- Cu2AlBS4 (I-4), +1.6% biaxial strain in the (001) plane, other dimensions held: HISS calculated bandgap energy 3.52 eV
- In4AsPSb2 (Cm), +1.2% shear strain between [010] and [100]: r2SCAN elastic strain energy 0.284 meV atom⁻¹, shear stress 0.244 GPa
- MgLuY (I4mm), on the lattice of MgLaY: PBEsol average Fermi velocity 1.994 10⁵ m/s, free-carrier plasma energy averaged over all directions 2.765 eV, intraband plasma frequency ωp (E ∥ ab) 2.904 eV, c-axis unscreened plasma energy 2.464 eV, directionally averaged resistivity–mean free path product 14.44 10⁻¹⁶ Ω m², product of resistivity and electron mean free path in the ab plane 13.24 10⁻¹⁶ Ω m²
- orthorhombic silicon disulfide: DD-RSH-CAM calculated Eg^dir 5.537 eV
- monoclinic aluminium niobate, +1% biaxial strain in the (001) plane: revPBE0 calculated bandgap energy 5.88 eV
- HfMoGe (Pnma), +1% biaxial strain in the (010) plane: r2SCAN a-axis length 7.049 Å, length of lattice vector b 3.492 Å, c-axis length 8.399 Å, D_calc 11.15 g/cm³, mean nearest-neighbor separation 2.628 Å, minimum distance from Mo to its nearest neighbors 2.562 Å
- K4Pt2S2TeSe (Cm): PET-OMAD-S (machine-learned potential) Voigt–Reuss–Hill shear modulus 14.35 GPa, Hill-averaged Young's modulus 37.19 GPa, Poisson's ratio (Hill) 0.296, longitudinal acoustic velocity (polycrystalline average) 3.104 km s⁻¹, aggregate shear-wave velocity VS 1.671 km s⁻¹, elastic-constant Debye temperature TD 186.5 K
- V3Cr5 (P4/mmm): HSE06 minimum optical phonon frequency ω_min at the Γ point (imaginary modes negative) 31.48 cm-1
- CaInGeH (P3m1): r2SCAN mh* (harmonic average over directions) 0.642 mₑ
- Cs2Rb3AgO2Te (Pmm2): GAM B0 18 GPa
- Cd2TeSe (P-4m2): HSE06 calculated bandgap energy 1.34 eV
- HfSeTe (P-3m1): r²SCAN+D3(BJ) volume 27.9 Å³ per atom
- In3Ga2Al2Sb7 (R3m): PET-OMat-S+D3(BJ) (machine-learned potential) formation energy per atom -0.04 eV atom⁻¹
- CdCrF6 (R-3): r2SCAN maximum atom-resolved spin moment 1.726 μ_B
- Ti3MoIr2 (Cmmm): mBEEF volume 14.7 Å³ per atom
- VCoSi (F-43m): PBEsol mh* (harmonic average over directions) 0.670 mₑ, Voigt–Reuss–Hill shear modulus 112.3 GPa, Hill-averaged Young's modulus 285.9 GPa, elastic modulus C11 348.5 GPa, elastic modulus C12 140.3 GPa
- MoTaNb2W4 (C2/m): PBEsol calculated bandgap energy 0.00 eV
- lutetium oxyselenide (P-3m1): sX-LDA calculated bandgap energy 2.63 eV
- LaAlPAs (R3m): r²SCAN+D3(BJ)-ATM electron effective mass m* 0.94 mₑ
- Ba2PdSe (R-3m): r2SCAN formation energy per atom -1.39 eV atom⁻¹
- Zr2SnPtS8 (P3m1): r²SCAN+rVV10 calculated Eg^dir 1.469 eV
- NaAlO2 (I-42d): PBEsol (remark: without LO-TO splitting) highest-frequency Γ mode without LO–TO splitting 797 cm-1
- BaOsRuO6 (P312): PBEsol (remark: doubtful) B0 97 GPa
- Zr5Hg (P4/mmm): MS-PBEl density of electronic states g(E) within roughly 0.2 eV on either side of the Fermi level 1.173 states/eV per atom
- Sr2Y2AgAuSe2Te4 (Amm2): PBEsol (remark: doubtful) average electronic part of the relative permittivity 10.05, isotropically averaged refractive index n(λ → ∞) 3.170
- Ba2Mg3Ge (R-3m): LDA minimum optical phonon frequency ω_min at the Γ point (imaginary modes negative) 89.85 cm-1
- AlGe2Sb (I-42d): r2SCAN volume 26.4 Å³ per atom
- BaMgAsF (P4/nmm): PET-MAD-S 1.6 (machine-learned potential) volume 23.1 Å³ per atom
- AgHg2AlSe4 (I-42m): SOGGA minimum optical phonon frequency ω_min at the Γ point (imaginary modes negative) 19.94 cm-1
- magnesium indium telluride (I4/m): PBEsol (remark: doubtful) low-frequency dielectric constant 14.4
- Ag2Ga2S3Te (C2), -1.5% biaxial strain in the (001) plane: TASK calculated bandgap energy 2.12 eV
- BaCuGaGe2 (I-4m2): rev-vdW-DF2 (remark: doubtful: it includes the strain energy of another functional's geometry) formation energy per atom -0.35 eV atom⁻¹